First-principles data

[DFT (PBEsol)] MgCu₂In (P6₃/mmc), neutral magnesium on the copper site, 32 atoms per supercell: density of states within about 0.4 eV of the Fermi level = 0.281 states/eV per atom